Calculated properties

optPBE-vdW predicts that the (100) surface of HgAg2GeSe4 (space group I-42m) (thickness t = 14.7 Å) has an electron affinity (EA) of 5.51 eV. TM predicts that the (100) surface of PbO2 (space group C2/m) (thickness t = 7.8 Å) has an electron affinity (EA) of 6.88 eV.